Computed values

Calculations on monoclinic Cd₃Hg₃Se₂Te₃S (space group Cm) with HSE06 (remark: doubtful: it includes the strain energy of another functional's geometry) yield an enthalpy of mixing ΔH_mix from the Cm end members Cd₃Hg₃Se₂Te₄ and Cd₃Hg₃Se₂S₄ of 12.25 meV per atom.